1. low quartz (silica), Ga_Si–B_Si, charge state -1, total spin 1/2, approximate point group C1: hybrid DFT (HSE06) net spin on all the B atoms -0.01 electrons, net spin on all the Ga atoms 0.00 electrons, net spin on all the O atoms 1.02 electrons, net spin on all the Si atoms 0.00 electrons